Relaxed structures from a DFT study of the etch step (*N)3Si(NH2) + HCl(g) → (*N)3SiCl + NH3(g) (HCl replacing NH2) on β-Si3N4(10-10) with 4.5 NH2 and 4.5 NH per nm²

They can include metastable forms, forms that only their symmetry keeps from distorting, and reference structures, such as a clean host or a free molecule. Many lattices were held, and may come from another functional. Learned potentials proposed many of the starting structures, and made any amorphous part.

A slab (1 Cl, 31 H, 54 N and 36 Si atoms), relaxed in r2SCAN+rVV10 with the first 48 atoms held:
122
Lattice="11.5584 0 0 -1.5723 11.451 0 0 0 22.5" pbc="T T F"
H 10.957 0.417 6
H 8.768 2.325 6
H 6.58 4.234 6
H 4.391 6.142 6
H 2.203 8.051 6
H 0.014 9.96 6
H 4.838 0.961 7.159
H 2.649 2.869 7.159
H 0.461 4.778 7.159
H 9.831 6.686 7.159
H 7.642 8.595 7.159
H 5.454 10.504 7.159
Si 10.872 0.317 7.477
Si 8.683 2.225 7.477
Si 6.495 4.134 7.477
Si 4.306 6.042 7.477
Si 2.118 7.951 7.477
Si -0.071 9.859 7.477
N 5.232 0.477 7.955
N 9.247 0.663 7.975
N 3.044 2.386 7.955
N 7.058 2.571 7.975
N 0.855 4.294 7.955
N 4.87 4.48 7.975
N 10.225 6.203 7.955
N 2.681 6.388 7.975
N 8.037 8.111 7.955
N 0.493 8.297 7.975
N 5.848 10.02 7.955
N 9.863 10.205 7.975
N 0.355 1.511 8.179
N 9.725 3.42 8.179
N 7.536 5.328 8.179
N 5.348 7.237 8.179
N 3.159 9.145 8.179
N 0.971 11.054 8.179
Si 1.998 1.187 8.629
Si -0.191 3.095 8.629
Si 9.18 5.003 8.629
Si 6.991 6.912 8.629
Si 4.803 8.82 8.629
Si 2.614 10.729 8.629
Si 6.138 1.516 8.997
Si 3.95 3.425 8.997
Si 1.761 5.333 8.997
Si -0.427 7.242 8.997
Si 8.943 9.15 8.997
Si 6.754 11.059 8.997
N 7.258 0.596 9.946
N 5.064 2.497 9.94
N 2.87 4.411 9.942
N 0.69 6.329 9.948
N 10.062 8.241 9.951
N 7.874 10.145 9.951
N 2.105 1.277 10.347
N 2.734 10.827 10.35
N -0.078 3.196 10.353
N 9.291 5.096 10.363
N 7.105 7 10.362
N 4.922 8.915 10.361
Si 3.259 0.386 11.292
Si 1.065 2.299 11.293
Si 10.421 4.189 11.311
Si 8.223 6.087 11.322
Si 6.039 7.992 11.32
Si 3.86 9.916 11.309
Si 7.381 0.742 11.671
Si 5.187 2.632 11.665
Si 3.001 4.541 11.667
Si 0.827 6.456 11.674
Si 10.189 8.355 11.678
Si 7.989 10.279 11.676
N 9.023 0.413 12.149
N 6.833 2.322 12.134
N 4.642 4.213 12.108
N 2.469 6.127 12.142
N 0.273 8.033 12.156
N 9.635 9.942 12.171
N 0.147 1.255 12.338
N 4.153 1.432 12.287
N 1.951 3.353 12.295
N -0.227 5.256 12.308
N 9.152 7.149 12.305
N 6.97 9.059 12.282
N 0.767 10.79 12.335
N 4.776 10.981 12.279
N 9.525 3.163 12.389
N 7.327 5.069 12.414
N 5.15 6.969 12.411
N 2.955 8.891 12.382
Si -0.851 11.152 12.728
Si 10.082 1.587 12.836
Si 1.317 9.231 12.834
Si 7.886 3.483 12.855
Si 5.672 5.373 12.852
Si 3.501 7.317 12.86
H 0.122 4.813 13.149
H 9.487 6.714 13.156
H 3.852 1.507 13.264
H 2.126 3.02 13.25
H 7.067 8.808 13.256
H 4.54 11.017 13.261
N 5.388 5.073 14.518
N -0.876 11.113 14.549
N 10.094 1.338 14.558
N 7.827 3.175 14.558
N 3.231 7.233 14.567
N 1.081 9.202 14.558
H 4.795 4.307 14.811
H 1.357 0.416 14.882
H 6.894 3.219 14.948
H 1.393 8.315 14.949
H -0.498 10.208 14.879
H 9.736 11.364 14.883
H 9.174 1.528 14.951
H 10.751 1.959 15.029
H 3.509 6.341 14.961
H 1.61 9.936 15.028
H 8.432 3.76 15.124
H 3.702 7.96 15.096
Cl 2.712 1.955 15.194
H 5.878 5.511 15.281
